With hybrid DFT (HSE06), we obtain for technetium incorporated on the titanium sublattice in rutile TiO<sub>2</sub> (charge +1, spin 1, about C2 symmetry, nucleus: Ti with 6 O at 1.91 to 2.07 Å, 3.63 Å from the atom with the most spin, mean of 2 alike) (remark: not checked against measurements) an e²qQ/h of ⁴⁷Ti of -22.9 MHz and a η<sub>Q</sub> of 0.68.
Calculations on Ru on Ti's site in tetragonal SrTiO3 in I4/mcm (charge 0, spin 1, about C1 symmetry, nucleus: Ti with 6 O at 1.87 to 2.04 Å, 3.92 Å from the atom with the most spin) with PBEsol on HSE06 geometries (remark: not checked against measurements; some of the distortion may be the host's own) yield an e²qQ/h of ⁴⁷Ti of 12.6 MHz.